Computed values

## Cu3In (P63/mmc), (10-10) surface
r²SCAN results
ΔE_H2O* (r2SCAN): -0.32 eV
ΔE_NH3* (r2SCAN): -0.52 eV
E_ads(H2O) − E_ads(NH3) (r2SCAN): 0.197 eV

## CaIrCu (#74), (011) slab, slab: large
r²SCAN results
ΔE_H2O* (r2SCAN): -0.95 eV
ΔE_NH3* (r2SCAN): -0.86 eV
E_ads(H2O) − E_ads(NH3) (r2SCAN): -0.090 eV